Simulation summary

| Compound | Symmetry | System | observed | Functional | Remark | Result |
|---|---|---|---|---|---|---|
| BiFe₂AlO₆ (bismuth iron aluminum oxide) | R3, No. 146 | - | - | DFT-PBE | - | highest spin moment of any atom 3.720 μB |
| WTiO₄ (tungsten titanium oxide) | P2/c, No. 13 | - | - | MACE-MPA-0 (machine-learned potential) | doubtful: it relaxed to a cell whose proportions differ from the given one's by over 8% | Hill-averaged shear modulus G_H 64.10 GPa; modulus of elasticity (Hill average) 173.6 GPa; Poisson's ratio ν_H in the Hill approximation 0.354; polycrystalline longitudinal elastic wave velocity v_l 6.282 km/s; speed of sound (shear waves, polycrystal) 2.985 km/s; Debye temperature (elastic) 444.5 K |
| ordered Mg₀.₅Zn₀.₅Te (11-20) surface | P3m1, No. 156 | 8.8 Å film | - | PBE+D3(BJ) | - | theoretical VBM–CBM gap 2.30 eV |
| ordered Sn₀.₅Ge₀.₅Si₂N₄ | Pm, No. 6 | - | - | DFT-PBEsol | - | theoretical largest gap near E_F 2.523 eV; theoretical electronic gap between occupied and empty levels 2.523 eV |
| Hf-V-Mo compound HfVMo₂ | P2/m, No. 10 | tantalum on the vanadium site (Ta_V), 25% Ta | - | DFT-PBEsol | - | a 2.839 angstrom; lattice parameter b 4.345 angstrom; length of lattice vector c 5.306 angstrom; average distance from the impurity site to the 14 nearest atoms 2.954 angstrom; atomic volume change ΔΩ/Ω_0 1.755 % |
| Ti-Cu-Al compound TiCuAl₄ | I4/mmm, No. 139 | - | - | PET-OMAD-S (machine-learned potential) | - | ΔH_f 0.00 eV per atom |
| KCuH₃ (potassium copper hydride) | I4/mcm, No. 140 | - | - | DFT (LDA) | - | theoretical electronic gap between occupied and empty levels 0.000 eV |
| CuCrS₂ (copper chromium sulfide) | R3m, No. 160 | (11-20) surface, 6.9 Å film | - | DFT-PBEsol | - | mean nearest-neighbor separation 2.227 angstrom; slab thickness between the outermost nuclei 5.452 angstrom; shortest nearest-neighbor distance 2.173 angstrom |
| ordered InSbS₁.₅Te₁.₅ | Cm, No. 8 | - | - | PBE0@PBE | - | theoretical lowest direct bandgap 0.962 eV |
| cassiterite (SnO₂) | - | (100) surface, 9.7 Å film | SnO2 (P42/mnm): ionisation energy 8.6 eV | DFT-PBE | - | ionisation energy 7.99 eV |
| ordered Mg₀.₅Zn₀.₅Se | P6₃mc, No. 186 | - | - | PBE+D3 | - | theoretical largest gap near E_F 1.537 eV; theoretical electronic gap between occupied and empty levels 1.537 eV |
| ordered In₀.₅Al₀.₅N | Pna2₁, No. 33 | - | - | DFT (LDA) | doubtful: it includes the strain energy of another functional's geometry | ΔH_f -1.12 eV per atom |
| LaYSc2O6 | Cm | (010) surface, 6.8 Å film | - | DFT (LDA) | - | mean nearest-neighbor separation 2.028 angstrom; slab thickness between the outermost nuclei 5.532 angstrom; shortest nearest-neighbor distance 1.875 angstrom |
| CsPbBr2Cl | P4/mmm | - | - | PET-OMAD-S+D3(BJ) (machine-learned potential) | doubtful: the cell and its end members may not have kept one structure | energy of mixing ΔE_mix (reference states: CsPbBr₃ and CsPbCl₃, both in space group Pm-3m) 0.747 meV atom⁻¹ |
| ordered GaAl₀.₅In₀.₅O₃ | R3, No. 146 | - | - | SevenNet-0 (machine-learned potential) | - | speed of sound (shear waves, polycrystal) 3.552 km/s; Debye temperature (elastic) 542.4 K |
| Mg₂TiSn₃O₁₀ (magnesium titanium tin oxide) | Cm, No. 8 | - | - | DFT (r2SCAN) | - | conduction-band effective mass 0.56 m₀ |
| Hf₄CN₃ | Pm-3m, No. 221 | tin on the hafnium site (Sn_Hf) (next to 6 N), 1 in 16 | - | DFT (r2SCAN) | - | density of electronic states g(E) within roughly 0.4 eV on either side of the Fermi level 0.275 states/eV per atom |
| ordered AlGaMg₀.₅Zn₀.₅O₄ | Imm2, No. 44 | - | - | MACE-MPA-0 (machine-learned potential) | - | mean atomic volume 10.3 Å3/atom |
| FeMoSi₂ (iron molybdenum silicide) | P2₁, No. 4 | (100) surface, 13.9 Å film | - | PET-OMat-S (machine-learned potential) | - | surface energy per unit area 2.59 J/m² |
| SnPtSe₄ (tin platinum selenide) | P2/m, No. 10 | - | - | rev-vdW-DF2 | doubtful | density of electronic states g(E) within roughly 0.2 eV on either side of the Fermi level 0.086 states/eV per atom |
| Ta4N5 | I4/m | - | - | DFT-PBE | - | ΔH_f -1.10 eV per atom |
| orthorhombic ZnSiN₂ (010) surface | - | 9.4 Å film | - | DFT (LDA) | doubtful: it includes the strain energy of another functional's geometry | surface energy per unit area 2.57 J/m² |
| TlGaPAs (11-20) surface | R3m, No. 160 | 4.1 Å film | - | DFT (LDA) | - | theoretical lowest direct bandgap 1.479 eV |
| hcp Sr | P63/mmc | (10-10) surface, 3.6 Å film | - | DFT (r2SCAN) | - | surface energy per unit area 0.40 J/m² |
| NaTaO₃ (sodium tantalum oxide) | R3c, No. 161 | (11-20) surface, 5.5 Å film | - | DFT (r2SCAN) | - | electron affinity 1.70 eV |
| BiSbSeTe2 | - | sheet | - | DFT-PBEsol | - | a 4.208 angstrom; lattice parameter b 7.307 angstrom; height difference Δz between the highest and lowest atoms 7.126 angstrom |
| tetragonal AgInSe₂ | - | tin on the indium site (Sn_In), 1 in 8 | - | hybrid DFT (HSE06) | - | net magnetic moment of the simulation cell (spin only) 0.999 μB; highest spin moment of any atom 0.073 μB |
| Co-Cu compound Co₃Cu₂ | Immm, No. 71 | (001) surface, 6.1 Å film | - | DFT (LDA) | - | surface energy per unit area 3.28 J/m² |
| chalcopyrite LiInTe2 | I-42d | (110) surface, 11.5 Å film | - | HSE06@PBE | - | ionisation energy 6.09 eV |
| CdGeN2 | P3m1 | (11-20) surface, 4.9 Å film | - | DFT-PBEsol | - | mean nearest-neighbor separation 1.896 angstrom; slab thickness between the outermost nuclei 3.773 angstrom; shortest nearest-neighbor distance 1.744 angstrom |
| Ag-Cu-Al compound AgCuAl₂ | - | thin (110)-oriented layer, about 8 Å thick, with Au for the outermost Ag | - | DFT (r2SCAN) | - | vacuum work function 4.60 eV |
| ordered In₀.₅Ga₀.₅P₀.₂₅As₀.₅Sb₀.₂₅ | Pm, No. 6 | - | - | MACE-MPA-0 (machine-learned potential) | - | ΔH_f -0.22 eV per atom |